formula	symmetry	case	functional	result
Ta$_2$NbO$_6$(001) slab	P4$_2$/mnm	t$_{film}$ = 13.0 Å	r²SCAN+D3(BJ)	density of states within about 0.2 eV of the Fermi level 0.485 states/eV per atom
RbSbF$_3$Br(010) slab	P-1	t$_{film}$ = 20.4 Å	hybrid DFT (HSE06)	surface energy 0.10 J/m2